Calculations on Ba₃Hf₂PbO₉ (barium hafnium lead oxide) (P3̄m1, no. 164) with DFT (r2SCAN) yield a wavenumber of the lowest-lying optical phonon at the Brillouin zone centre (negative if imaginary) of 86.28 1/cm, a mean electronic dielectric constant ε_∞ of 4.539, a direction-averaged n(0) of 2.130 and a signed birefringence (n_ε − n_ω) of -0.002.

Calculations on Zr₄AuGe (zirconium gold germanide) (I422, no. 97) with hybrid DFT (HSE06) yield a volume per atom of 20.6 Å^3/atom.

With MS2, we obtain for TiMoP₂ (titanium molybdenum phosphide) (P3̄m1, no. 164) a computed E_gap of 0.00 eV.

Calculations on CdZnHg2STe3 (Amm2) (-0.8% biaxial strain in the (001) plane) with DFT-PBEsol (remark: without LO-TO splitting) yield a highest Γ-point phonon frequency of 233 1/cm.

With HISS, we obtain for SnHfSSe₃ (Cm, no. 8) a computed E_gap of 1.26 eV.

With DFT (r2SCAN), we obtain for BeZnSnPbSb₄ (I4̄, no. 82) a density of electronic states g(E) within roughly 0.2 eV on either side of the Fermi level of 0.073 states/eV per atom.

With DFT-PBEsol, we obtain for BaAl intermetallic (Imma, no. 74) an electron-phonon resistivity at 300 K of 49.5 uOhm cm.

With DFT-PBEsol, we obtain for ordered In₀.₄Ga₀.₆P₀.₄As₀.₆ (R3m, no. 160) an elastic stiffness coefficient c44 of 32.31 GPa, a Poisson's ratio from the Hill-averaged bulk and shear moduli of 0.268, a hardness (Vickers, empirical estimate) of 5.538 GPa, a longitudinal acoustic velocity (polycrystalline average) of 4.777 km/s, an aggregate shear-wave velocity V_S of 2.689 km/s and a θ_D from elastic constants of 309.9 K.

Calculations on AgAuZnGeSe4 (I-4) with PET-OMAD-S+D3(BJ) (machine-learned potential) (remark: doubtful: the cell and its end members may not have kept one structure) yield an alloy formation enthalpy from the I4̄ parent compounds Ag₂ZnGeSe₄ and Au₂ZnGeSe₄ of -0.829 meV/atom.

Calculations on ordered Al₂Sn₀.₅Si₀.₅S (I4̄, no. 82) with DFT (r2SCAN) yield a D_calc of 2.856 g/cm³, a mean nearest-neighbor separation of 2.448 angstrom, a lattice constant a of 5.673 angstrom, a cell length c of 11.52 angstrom and a ⟨d_NN⟩ (S site, 4-fold coordination) of 2.435 angstrom.

With DFT-PBEsol, we obtain for ordered Sb₁.₅As₂.₅Ga (R3m, no. 160) a computed E_gap of 0.00 eV.

With vdW-DF, we obtain for LaAu₄In intermetallic (F4̄3m, no. 216) (remark: doubtful: it includes the strain energy of another functional's geometry) a ΔH_f of -0.42 eV atom⁻¹.

Calculations on Cu3Au-type Pt₃In ((111) biaxial strain, ε_∥ = +1.6%, ε_⊥ = 0) with HISS yield a computed E_gap of 0.00 eV. In experiments on unstrained Pt3In (Cu3Au type, Pm-3m), the band gap is 0 eV (a metal, no gap).

Calculations on Au₃SeF₂ (Immm, no. 71) with DFT (r2SCAN) yield a volume per atom of 18.1 Å^3/atom.

With DFT (r2SCAN), we obtain for Mg₆La₄AgAu intermetallic (Fmm2, no. 42) a ΔH_f of -0.23 eV atom⁻¹.

Calculations on Pt8SnGe (C2/m) with DFT-PBEsol yield a volume per atom of 16.8 Å^3/atom.